Computed values

Q: What does PBEsol give for IrNiSi2 (iridium nickel silicide) (space group Pmm2)?
A: The B0 is 221 GPa.

Q: What does PBE+D3(BJ) give for HfZr2TaS8 (hafnium zirconium tantalum sulfide) (space group P2)?
A: The ΔHf is -1.53 eV atom⁻¹.